| Formula | Symmetry | Case | Theory | Remark | Result |
|---|---|---|---|---|---|
| CaCu2Si2 | I4/mmm | - | LDA | - | near-Fermi-level density of states (DOS, window half-width ≈ 0.2 eV) 0.306 states/eV per atom |
| AlSi₂Y₂ | C2/m | neutral vacancy on the Y sublattice, +1.5% biaxial (001) strain, 35-atom supercell, elemental reference states | r2SCAN | doubtful: it includes the strain energy of another functional's geometry | formation energy 4.17 eV |
| As₂Mo | C2/m | (100) face, 3.9 Å thick layer | r2SCAN | - | surface energy per unit area 1.21 J/m^2 |
| NbP | I4₁md | (100) face, 8.4 Å thick layer | PET-OMat-S+D3(BJ) (machine-learned potential) | - | surface energy per unit area 3.34 J/m^2 |